First-principles data

According to HSE06, an O_i-Ga_Al pair in α-Al2O3 [R-3c, #167] (spin-1/2 center with charge -1 and roughly C1 symmetry) (remark: this charge is never the stable one) has a total spin-up minus spin-down population of the Al atoms of -0.02 electrons, a total spin-up minus spin-down population of the Ga atoms of 0.00 electrons and a total spin-up minus spin-down population of the O atoms of 1.02 electrons.
According to DD-PBE0 on HSE06 geometries, a v_N-Sc_Al pair in AlN (+2 charge state, S = 1/2, symmetry close to Cs) has a total spin-up minus spin-down population of the Al atoms of 0.51 electrons, a total spin-up minus spin-down population of the N atoms of 0.24 electrons and a total spin-up minus spin-down population of the Sc atoms of 0.24 electrons.